Calculated properties

DFT (r2SCAN) gives the (0001) surface of BaLa8CoSi6O26 in P3 an E_surf of 0.8 J m⁻².
DFT (r2SCAN) gives the (110) surface of IrSn2 in Fm-3m an E_surf of 1.0 J m⁻².
r2SCAN+rVV10 gives a (201)-oriented surface of As2Cl in C2/m, No. 12 an E_surf of 0.2 J m⁻².
DFT (r2SCAN) gives a (0001)-oriented surface of V4GaSnC2 in P-6m2, No. 187 an E_surf of 1.2 J m⁻².
DFT (r2SCAN) gives a (100)-oriented surface of NdFe4Al8 in I4/mmm, No. 139 an E_surf of 1.6 J m⁻².
DFT (r2SCAN) predicts that a (100)-oriented surface of PbLu2S4 in Pnma, No. 62 has an E_surf of 0.5 J m⁻².
r2SCAN+rVV10 predicts that a (10-13)-oriented surface of arsenic pentafluoride in P6_3/mmc, No. 194 has an E_surf of 0.1 J m⁻².
DFT (r2SCAN) gives the (100) surface of NbCoSn in F-43m (no spin) an E_surf of 2.4 J m⁻².
r2SCAN+rVV10 predicts that the (101) surface of Ga4SnSb2Se in I-42m has an E_surf of 0.7 J m⁻².
DFT (r2SCAN) gives the (100) surface of GdVO4 in I41/amd an E_surf of 0.6 J m⁻².
DFT (r2SCAN) gives the (12-32) surface of MnFe4Ga in P-3m1 an E_surf of 2.2 J m⁻².
DFT (r2SCAN) gives a (0001)-oriented surface of Th2C in R-3m, No. 166 an E_surf of 0.7 J m⁻².